| compound | space group | method | N(E) within ~0.2 eV of EF [states/eV per atom] | VRH shear modulus G [GPa] | aggregate Young's modulus Y (VRH) [GPa] | elastic stiffness coefficient c11 [GPa] | elastic stiffness coefficient c12 [GPa] | elastic stiffness coefficient c13 [GPa] |
|---|---|---|---|---|---|---|---|---|
| Ta4CP2N | P-3m1 | GGA-PBEsol | 0.466 | 124.9 | 321.0 | 360.2 | 130.7 | 222.7 |